Formula; Symmetry; System; Theory; Result
TaNb5C6; C2/m; -; r²SCAN; "ρ_calc 8.84 g/cm³; energy above the lowest-energy combination of other phases 10 meV per atom; cohesion energy 7.80 eV per atom; density of states at the Fermi level 0.33 per eV per atom"
FeSb2Se4; R-3m; -; r²SCAN+rVV10; calculated VBM–CBM gap 0.54 eV
La2Sn2SiO9; C2/m; -; an optimally tuned hybrid (PBE-based, with a spin-orbit correction); calculated smallest vertical gap minus fundamental gap at the optimally tuned hybrid level 0.21 eV
Rb2TaNiSe4; C2/c; neutral missing Ta atom; r²SCAN+rVV10; vacancy-induced change in total magnetic moment -1 Bohr magnetons